Calculated properties

[r2SCAN+D3(BJ)-ATM] Li2HfCl6 (lithium hafnium chloride) (R-3), two-dimensional structure, 1 layer: E_f = -2.14 eV atom⁻¹
[PBEsol] Ca6AgGa5 (Cmmm): average DOS within approximately ±0.4 eV of the Fermi level = 0.503 states/eV per atom